{"compound": "TaTiGe2Si2", "space_group": "F222", "method": "DFT (PBEsol)", "volumetric mass density [g/cm³]": 8.030, "avg. NN distance rNN [Å]": 2.570, "length of lattice vector a [Å]": 4.877, "unit-cell edge length b [Å]": 8.414, "c-axis lattice parameter [Å]": 8.673, "average distance from the Ta site to its 10 nearest neighbors [Å]": 2.730}